Calculated properties

Calculations on the 90 O atoms in amorphous indium gallium zinc oxide with an atomic ratio of In:Ga:Zn = 5:1:6 (melt-quench model no. 3, without defects) with r²SCAN (remark: not checked against measurements; a learned potential made the glass) yield an average initial-state chemical shift in O 1s binding energy for the 3 sites that are 4-fold coordinated by zinc, referenced to the mean over all oxygen sites of 0.04 eV.

Calculations on the 13 O atoms (those within 4 Å of the defect) at an O vacancy (charge +2; the missing O was bonded to 1 Ga and 3 Zn; nearest metals Ga at 2.3 Å, Zn at 2.6 Å, Zn at 3.1 Å, Zn at 3.5 Å and Ga at 3.6 Å) in a-InGaZnO4 at a low density of 5.53 g/cm³ with r²SCAN (remark: not checked against measurements; a learned potential made the glass; without the cell's charged background, about 0.2 eV higher per unit of positive charge) yield an initial-state ⟨EB(defect) − EB(no defect)⟩ for the O 1s level of the same atoms of 0.03 eV.

With r²SCAN, we obtain for the 12 non-hydroxyl O atoms (those within 4 Å of the defect) at interstitial H (charge +1; as a hydroxyl; nearest metals Zn at 2.3 Å, Zn at 2.5 Å, In at 2.6 Å, Zn at 2.9 Å and In at 2.9 Å) in amorphous oxide of In and Zn in the atomic ratio 1:1 (remark: not checked against measurements; a learned potential made the glass; without the cell's charged background, about 0.2 eV higher per unit of positive charge) an initial-state ⟨EB(defect) − EB(no defect)⟩ for the O 1s level of the same atoms of 0.09 eV.

Calculations on the model's 65 O atoms bonded to three Al in the amorphous Al2O3 in a stack of amorphous Al2O3 film on a monolayer of MoS2 with PBEsol on HSE06+D3(BJ) geometries (remark: atoms' shifts narrowly missed their lab check; one small model of the interface) yield an average initial-state binding-energy shift ΔEB of the O 1s level from its mean in the interior of the amorphous Al2O3 of -0.02 eV, a min. initial-state O 1s CLS (vs. a-Al2O3 interior average) of -1.03 eV and an upper end of the range of initial-state O 1s binding-energy shifts from the average line inside the a-Al2O3 of 1.44 eV.